DFT results

At the DFT-PBE level, a (110)-oriented surface of L10 FePd (9.4 Å thin film) shows a density of states within about 0.2 eV of the Fermi energy of 0.870 states/eV per atom, a spin polarisation of the electronic states near the Fermi level of -59.34 % and a maximum site-projected spin moment of 3.135 μ_B.

At the PW91 level, a sheet of Ge6TeS5 shows a mixing energy relative to isostructural GeTe and GeS sheets of 14.62 meV/atom.

According to DFT-r2SCAN, the (100) surface of PtAuSn8 [C222] (6.4 Å film) (remark: doubtful: it includes the strain energy of another functional's geometry) has an E_surf of 0.5 J/m².

At the PBEsol+U level, cubic MgCdCr₄Se₈ [F-43m, cubic] shows a calculated bandgap of 0.4 eV.